BiTaSe2 (No. 187) / r²SCAN+rVV10, from the Fermi surface / mean plasma frequency: 4.94 eV
TiTaC2 (No. 141) / r²SCAN, from the Fermi surface / mean plasma frequency: 6.00 eV
Zr3V5Si (C2/m) / r²SCAN, from the Fermi surface / mean plasma frequency: 1.98 eV
YBiSe2 (No. 166) / r²SCAN+rVV10, from the Fermi surface / mean plasma frequency: 3.61 eV
Pd5SnGe2 (No. 140) / r²SCAN, from the Fermi surface / mean plasma frequency: 4.15 eV
PtHg4 (No. 229) / r²SCAN, from the Fermi surface / mean plasma frequency: 3.33 eV
AlSiC2 (No. 115) / r²SCAN, from the Fermi surface / mean plasma frequency: 4.47 eV
Zr5N4 (I4/m) / r²SCAN, from the Fermi surface / mean plasma frequency: 3.99 eV
NbTeS4 (No. 14) / r²SCAN, from the Fermi surface / mean plasma frequency: 3.59 eV
BaSr4Ca (P-3m1) / r²SCAN, from the Fermi surface / mean plasma frequency: 2.10 eV
Sc4Zr5 (No. 187) / r²SCAN, from the Fermi surface / mean plasma frequency: 2.28 eV
Ir2Ga3 (No. 60) / r²SCAN, from the Fermi surface / mean plasma frequency: 2.53 eV
Ba2YCu (No. 63) / r²SCAN, from the Fermi surface / mean plasma frequency: 1.70 eV
Y6C2O2N (No. 164) / r²SCAN, from the Fermi surface / mean plasma frequency: 3.14 eV
HgBS (No. 164) / r²SCAN+rVV10, from the Fermi surface / mean plasma frequency: 1.51 eV
Y2AsTe (No. 166) / r²SCAN+rVV10, from the Fermi surface / mean plasma frequency: 4.03 eV
AgTe (Fm-3m) / r²SCAN+rVV10, from the Fermi surface / mean plasma frequency: 7.26 eV
Si6P (No. 62) / r²SCAN, from the Fermi surface / mean plasma frequency: 3.97 eV
Hf2CN (No. 141) / r²SCAN, from the Fermi surface / mean plasma frequency: 6.24 eV
Cs4Pd (No. 63) / r²SCAN+rVV10, from the Fermi surface / mean plasma frequency: 1.89 eV
YGe2Si (No. 63) / r²SCAN+rVV10, from the Fermi surface / mean plasma frequency: 5.23 eV
Cu6Zn6Al (Fmm2) / r²SCAN, from the Fermi surface / mean plasma frequency: 5.57 eV
CsMo3O9 (No. 191) / r²SCAN+rVV10, from the Fermi surface / mean plasma frequency: 3.52 eV
YSbTe4 (Pm) / r²SCAN, from the Fermi surface / mean plasma frequency: 4.73 eV
zinc-blende CoN / r²SCAN, from the Fermi surface / mean plasma frequency: 4.88 eV
CsAu3Ga4 (No. 123) / r²SCAN+rVV10, from the Fermi surface / mean plasma frequency: 5.22 eV
Au2Zn3 (No. 43) / r²SCAN+rVV10, from the Fermi surface / mean plasma frequency: 6.06 eV
KBa3Ti2Ta2O12 (No. 115) / r²SCAN, from the Fermi surface / mean plasma frequency: 2.47 eV
AuSn2 (No. 164) / r²SCAN+rVV10, from the Fermi surface / mean plasma frequency: 8.82 eV
Ho2ZnIn3 (No. 156) / r²SCAN, from the Fermi surface / mean plasma frequency: 3.10 eV
Cu3SeS2 (No. 119) / r²SCAN, from the Fermi surface / mean plasma frequency: 5.27 eV
Ag5Zn3Al3 (No. 160) / r²SCAN, from the Fermi surface / mean plasma frequency: 6.12 eV